We ran DFT-r2SCAN on As2Cr2Cs (I4/mmm) (remark: the magnetic order is undecided) and found that its highest magnetic moment on any atom is 3.36 μB, its saturation magnetisation μ_0M_s is 0.59 T, its abs((N_↑ − N_↓)/(N_↑ + N_↓)) at EF is 100 % and its energy of the lowest non-ferromagnetic order relative to the ferromagnetic state is 0.0 meV per magnetic atom.
We ran DFT-r2SCAN on KBaOsO4 (I4mm) and found that its highest magnetic moment on any atom is 1.10 μB, its saturation magnetisation μ_0M_s is 0.00 T and its energy of the lowest non-ferromagnetic order relative to the ferromagnetic state is -181 meV per magnetic atom.
When Mn9O8Cl2 (R-3m) is calculated with DFT-r2SCAN (remark: the magnetic order is undecided), the highest magnetic moment on any atom is 4.19 μB, the saturation magnetisation μ_0M_s is 0.25 T and the energy of the lowest non-ferromagnetic order relative to the ferromagnetic state is -106 meV per magnetic atom.
When CrO6Ra2W (Cmc2_1) is calculated with r2SCAN+U+rVV10, the highest magnetic moment on any atom is 2.35 μB, the saturation magnetisation μ_0M_s is 0.00 T and the energy of the lowest non-ferromagnetic order relative to the ferromagnetic state is -8 meV per magnetic atom.
We ran DFT-r2SCAN on GdIr4Pa (F-43m) (remark: the magnetic order is undecided) and found that its highest magnetic moment on any atom is 7.09 μB, its saturation magnetisation μ_0M_s is 0.80 T, its abs((N_↑ − N_↓)/(N_↑ + N_↓)) at EF is 9 % and its energy of the lowest non-ferromagnetic order relative to the ferromagnetic state is 2 meV per magnetic atom.
We ran DFT-r2SCAN on FeGaO5P (C2/m) and found that its highest magnetic moment on any atom is 3.28 μB, its saturation magnetisation μ_0M_s is 0.00 T and its energy of the lowest non-ferromagnetic order relative to the ferromagnetic state is -33.1 meV per magnetic atom.
When F6KPd2Rb (Pmn2_1) is calculated with DFT-r2SCAN, the highest magnetic moment on any atom is 1.22 μB, the saturation magnetisation μ_0M_s is 0.00 T and the energy of the lowest non-ferromagnetic order relative to the ferromagnetic state is -378 meV per magnetic atom.
When Li3NiF6 (P1) is calculated with r2SCAN+U (remark: the magnetic order is undecided), the highest magnetic moment on any atom is 0.92 μB, the saturation magnetisation μ_0M_s is 0.12 T and the energy of the lowest non-ferromagnetic order relative to the ferromagnetic state is 0.0 meV per magnetic atom.